{"compound": "P21/c-phase Hf0.5Zr0.5O2 with 3.12% of the cation sites taken by La and 1.56% of the anion sites taken by H", "system": "σ = 0, single SQS configuration, Zr16Hf15LaO63H", "method": "HSE06 on r²SCAN+rVV10 geometries", "remark": "not checked against measurements", "calculated band gap (counting any defect levels) [eV]": 5.38}
{"compound": "La/Li-substituted SrZrO3 in the perovskite structure (1 Sr-site La and 1 Sr-site Li per 8 f.u.)", "system": "lowest-energy configuration found, zero stress, space group Pm", "method": "DD-PBE0 on r²SCAN+rVV10 geometries", "remark": "not checked against measurements", "calculated band gap [eV]": 5.87}
{"compound": "bilayer of GaSe-type GaInS2 (S-Ga-In-S from the bottom) on SnSe2 in AbC AbbA stacking", "system": "stacking listed bottom to top, anions in uppercase, layers strained to a common in-plane lattice constant", "method": "HSE06 on r²SCAN+rVV10 geometries", "remark": "not checked against measurements", "calculated band gap [eV]": 1.41}
{"compound": "polar orthorhombic (Pca21) ZrO2 with Lu on 6.25% of the cation sites and compensating vacancies on 1.56% of the O sites", "system": "(111) film at -2% biaxial strain, one quasi-random Zr30Lu2O63 cell, uniform polarization reversal through the tetragonal structure", "method": "HSE06 on r²SCAN+rVV10 geometries", "calculated band gap (at the transition state) [eV]": 5.21}
{"compound": "halite-structure MgO with 1 Ge at Mg sites plus 1 Mg vacancy, 16 formula units per cell", "system": "lowest-energy configuration found, relaxed to zero stress, space group I4/mmm", "method": "DD-PBE0 on r²SCAN+rVV10 geometries", "remark": "not checked against measurements", "calculated band gap [eV]": 7.47}
{"compound": "single NbOI2-type layer of TaOFCl placed with F at the top and Cl at the bottom", "system": "relaxed from a polar initial structure", "method": "HSE06 on r²SCAN+rVV10 geometries", "remark": "not checked against measurements; it has no polar well", "calculated band gap [eV]": 1.62}
{"compound": "bilayer of GaSe-type GaInSe2 (Se-In-Ga-Se from the bottom) on SnSe2 in AbC AbbA stacking", "system": "stacking listed bottom to top, anions in uppercase, layers strained to a common in-plane lattice constant", "method": "HSE06 on r²SCAN+rVV10 geometries", "remark": "not checked against measurements", "calculated band gap [eV]": 1.34}
{"compound": "calcium-doped HfO2, antipolar orthorhombic phase (Pbca), 6.25% of cation sites doped, 3.12% of oxygen sites vacant as compensation", "system": "ε_xx = ε_yy = +2% referred to the polar phase's (001) plane, this phase's own lowest-energy orientation, one SQS realization, Hf30Ca2O62", "method": "HSE06 on r²SCAN+rVV10 geometries", "remark": "not checked against measurements", "calculated band gap (counting any defect levels) [eV]": 5.32}